At the PET-MAD, on structures that it relaxed and DFT didn't level, the (110) face of Li<sub>2</sub>Mg<sub>5</sub>Ti<sub>3</sub>O<sub>5</sub>N<sub>3</sub>F<sub>2</sub> (space group P4/mmm) (remark: on (110), next to O and Ti) shows an activation energy for dissociative chemisorption of H<sub>2</sub>(g) (ML potential energies and geometries) of 0.80 eV, an energy of the H<sub>2</sub> dissociation transition state, optimised and evaluated with a machine-learned interatomic potential of 0.80 eV and a dissociative adsorption energy of H<sub>2</sub> with fragments on neighboring sites, relaxed and evaluated with a machine-learned potential of 0.79 eV.